First-principles data

rearranged form of amorphous Al2O3 with OH, after replacing 5.4 OH per nm² by Br, reaction OH(surface) + HBr(g) → Br(surface) + H2O(g), 1.11 nm² cell by HSE06//r²SCAN+rVV10 (remark: not checked against measurements; a rebuilt layer, which a real surface needn't reach; one patch of a glass that a learned potential made) => average reaction energy from zero to this coverage 0.01 eV, interval-averaged reaction energy (coverage from 3.6/nm² to the current coverage) 0.45 eV
F/Al(111) with 21.8 F atoms nm⁻² adsorbed on the originally clean surface, reaction 1/2 F2(g) → F(surface), 0.83 nm² cell by rev-vdW-DF2//r²SCAN+rVV10 (remark: r2SCAN+rVV10 missed its lab check; a rebuilt layer, which a real surface needn't reach) => average reaction energy from zero to this coverage -4.57 eV, interval-averaged reaction energy (coverage from 14.5/nm² to the current coverage) -4.70 eV
initially bare W(110), after adsorbing 4.7 F per nm², reaction F(g) → F(surface), 0.85 nm² cell by RPBE//r²SCAN+rVV10 (remark: r2SCAN+rVV10 missed its lab check) => average reaction energy from zero to this coverage -4.48 eV
Cl/Ni(111) with 14.4 Cl atoms nm⁻² adsorbed on the originally clean surface, reaction Cl(g) → Cl(surface), 0.62 nm² cell by r²SCAN+rVV10 (remark: this method missed its lab check; a rebuilt layer, which a real surface needn't reach; its electronic state is in doubt) => average reaction energy from zero to this coverage -3.03 eV
initially bare β-Si3N4(10-10) surface at an adsorbed Cl coverage of 4.5 nm⁻², reaction HCl(g) → Cl(surface) + 1/2 H2(g), 1.32 nm² cell by rev-vdW-DF2//r²SCAN+rVV10 (remark: not checked against measurements; a rebuilt layer, which a real surface needn't reach) => average reaction energy from zero to this coverage -1.63 eV
monoclinic HfO2(-111) bearing 2.3 terminal and 2.3 bridging OH groups per nm², after uptake of 4.6 HCl per nm², reaction HCl(g) → HCl(surface, split or whole), 1.31 nm² cell by rev-vdW-DF2//r²SCAN+rVV10 (remark: not checked against measurements) => average reaction energy from zero to this coverage -1.42 eV, interval-averaged reaction energy (coverage from 3.1/nm² to the current coverage) -1.13 eV
initially bare Cu(100), after adsorbing 3.9 Cl per nm², reaction Cl(g) → Cl(surface), 1.01 nm² cell by rev-vdW-DF2//r²SCAN+rVV10 (remark: r2SCAN+rVV10 missed its lab check) => average reaction energy from zero to this coverage -3.51 eV
surface formed by adsorbing HBr on bare rutile TiO2(110) at an areal density of 7.8 nm⁻², reaction HBr(g) → HBr(surface, split or whole), 1.15 nm² cell by r²SCAN+rVV10 (remark: not checked against measurements; sensitive to the slab's thickness) => average reaction energy from zero to this coverage -0.80 eV, interval-averaged reaction energy (coverage from 5.2/nm² to the current coverage) -0.42 eV
S/Ir(111) with 3.9 S atoms nm⁻² adsorbed on the originally clean surface, reaction H2S(g) → S(surface) + H2(g), 0.76 nm² cell by rev-vdW-DF2//r²SCAN+rVV10 (remark: r2SCAN+rVV10 missed its lab check) => average reaction energy from zero to this coverage -2.27 eV
Br-covered TiN(100) at a coverage of 8.4 Br atoms/nm², starting from the clean surface, reaction HBr(g) → Br(surface) + 1/2 H2(g), 0.71 nm² cell by r²SCAN+rVV10 (remark: not checked against measurements) => average reaction energy from zero to this coverage -1.37 eV
N/Ge(100), coverage 1.6 N nm⁻², adsorbed on the clean p(2×2) buckled-dimer reconstruction, reaction 1/2 N2(g) → N(surface), 1.28 nm² cell by r²SCAN+rVV10 (remark: this method missed its lab check on metals; a rebuilt layer, which a real surface needn't reach) => average reaction energy from zero to this coverage 0.20 eV
(111) surface of cubic bixbyite Y2O3, initially clean, after substitution of 2 Cl for each of 4.6 O atoms per nm², reaction O(surface) + Cl2(g) → 2 Cl(surface) + 1/2 O2(g), 1.94 nm² cell by RPBE//r²SCAN+rVV10 (remark: not checked against measurements; a rebuilt layer, which a real surface needn't reach) => average reaction energy from zero to this coverage -1.14 eV